Within DFT-r2SCAN, a Ga atom (bonded to 5 O at 1.86 to 2.12 Å) in InGaZnO4 in the amorphous phase (undefected host, quenched structure no. 8) (remark: such values missed their lab check; a learned potential made the glass) is found to have a ⁷¹Ga QCC (C_Q) of -18.8 MHz and an asymmetry ηQ of the quadrupole coupling tensor of 0.50.